{"compound": "α-cristobalite SiO2(101) surface with 4.9 single silanols/nm²", "system": "etch step (*O)2(*S)SiF + H(g) → (*O)2SiHF + *S• (H• breaking the Si-S back bond, from the Si side; S in place of one of the site's O neighbours), 1.63 nm² cell", "method": "HSE06-D3(BJ)//r2SCAN+rVV10", "remark": "not checked against measurements", "adsorption energy before reaction (negative if bound) [eV]": -0.03, "reaction energy (from the separated reactants to the product) [eV]": 0.29}
{"compound": "Ge(111):Br (1 Br per top Ge)", "system": "etch step (*Ge)3GeBr + H(g) → (*Ge)2GeHBr + *Ge• (H• breaking the Ge-Ge back bond), 1.25 nm² cell", "method": "r2SCAN+rVV10", "remark": "not checked against measurements", "adsorption energy before reaction (negative if bound) [eV]": -0.08, "reaction energy (from the separated reactants to the product) [eV]": -0.64}
{"compound": "fluorinated α-Al2O3(0001) with 10.2×10¹⁴ F/cm²", "system": "ligand transfer F* + AlCl(CH3)2 → Cl* + AlF(CH3)2, which hands Cl to a top Al atom (originally bonded to 2 O and 2 F; already with 1 Cl in place of as many F), 1.37 nm² cell", "method": "ωB97M-V//r2SCAN+rVV10", "remark": "not checked against measurements; the starting surface has a lower form", "adsorption energy before reaction (negative if bound) [eV]": -1.75, "reaction energy (from the separated reactants to the separated products) [eV]": 1.02}
{"compound": "Si(100)-2×1 with the dangling bond of every dimer atom saturated by one Cl", "system": "etch step Cl2(g) → Cl (held as an anion, near the surface but with no covalent bond to it) + Cl (on the site's neighbour Si and the site's own Si), with the surface's Si-Si (the named bond) parted (the first reaction of Cl2 near the Si-Si back bond of (*Ge)(*Si)SiCl2; once the site has reacted with 1 Cl2; Ge in place of one of the site's Si neighbours), 1.18 nm² cell", "method": "HSE06-D3(BJ)//r2SCAN+rVV10 with a ωB97M-V cluster correction", "remark": "not checked against measurements; includes the strain of a crowded layer", "adsorption energy before reaction (negative if bound) [eV]": -0.20, "reaction energy (from the separated reactants to the product) [eV]": 0.62}
{"compound": "amorphous Si3N4 with 4.3 NH2 and 4.3 NH per nm²", "system": "etch step (*N)3SiF + HF(g) → (*N)2SiF2 + *NH (HF breaking the Si-N back bond, with a neighbouring group of the surface as the proton's relay), at the Si that starts bonded to F at 1.61, N at 1.74, N at 1.74 and N at 1.75 Å, whose 1.74 Å bond breaks, 1.16 nm² cell", "method": "r2SCAN+rVV10", "remark": "not checked against measurements; a proton is already shared or passed in the adsorbed state; one patch of a glass that a learned potential made; one site of one small amorphous model; the surface is metastable, as it has a lower form", "adsorption energy before reaction (negative if bound) [eV]": -0.89}
{"compound": "Si0.5Ge0.5(100), with OH on each dimer's Si and H on its Ge, on alternate sides of the row", "system": "etch step (*Ge)(*GeH)(*Si)Si(OH) + HCl(g) → (*GeH)(*Si)SiCl(OH) + *GeH (HCl breaking the Si-Ge back bond), at the Si that starts bonded to O at 1.66, Si at 2.36, Ge at 2.39 and Ge at 2.47 Å, whose 2.39 Å bond breaks, 1.22 nm² cell", "method": "HSE06-D3(BJ)//r2SCAN+rVV10", "remark": "not checked against measurements; one random arrangement of the alloy", "adsorption energy before reaction (negative if bound) [eV]": -0.51, "reaction energy (from the separated reactants to the product) [eV]": -0.32}